Computed values

Within r2SCAN+rVV10//rev-vdW-DF2, SiH4* dissociation to SiH3* + H* on Cl/Mo(110) with 5.3 Cl atoms/nm² (supercell area of 1.12 nm²) (remark: the same calculation in rev-vdW-DF2 missed its lab check on clean surfaces' barriers; the layer rearranges into a higher form than its reference, and a lower one may exist) is found to have a reverse Ea relative to isolated adsorbed products of 0.58 eV and a saddle-point energy with respect to the gaseous reactant of -1.95 eV.